isolated neutral F–Ga atom pair, lowest state found, E(AB) − E(A) − E(B) by scalar-relativistic CCSD(T) (remark: not checked against measurements) -> potential energy of interaction with the atoms 0.45 Å apart 749.7 eV, potential energy of interaction with the atoms 0.5 Å apart 545.4 eV, potential energy of interaction with the atoms 0.6 Å apart 307.1 eV, potential energy of interaction with the atoms 0.7 Å apart 183.3 eV, potential energy of interaction with the atoms 0.8 Å apart 112.1 eV, potential energy of interaction with the atoms 0.9 Å apart 65.00 eV